Computed values

amorphous SiO2 with 4.1 Si-CH3 per nm², band of the Si-C stretch of CH3 bonded to Si (mixed with the motion of the slab's own bonds; 4 modes per cell), 1.5 nm² cell
functional: rev-vdW-DF2
remark: such values missed their lab check in r2SCAN+rVV10; one small patch, and a learned potential made the glass; less sure, as it couples to atoms that were held
ω_harm (intensity-weighted mean): 756 cm⁻¹

beta-Si3N4, C_Si–Hf_Si center, charge 0, C1 but nearly Cs symmetry, local vibrational mode: the 2nd highest of 2
functional: r2SCAN
remark: may lie within the host's longitudinal optical band
ν_harm: 1181 cm⁻¹
vibrational frequency in the harmonic approximation with the defect's C labelled as ¹³C rather than ¹²C: 1158 cm⁻¹

Si(001)-2×1 with all other surface sites capped by H, band of the rock of GeH3 bonded to Ge (2 modes per cell) at the reacting site after the step GeH4(g) → GeH3* + H* (at the two atoms of one dimer (bare Ge and bare Ge)), 2.4 nm² cell
functional: PBEsol
remark: the product may have lower forms
ω_harm (intensity-weighted mean): 439 cm⁻¹

baddeleyite-type HfO2, In_Hf–H_i center, charge 0, C1 symmetry, local vibrational mode: the 2nd highest of 2, a bend or wag of H across its bond to O
functional: RPBE at r²SCAN's lattice
ν_harm: 902 cm⁻¹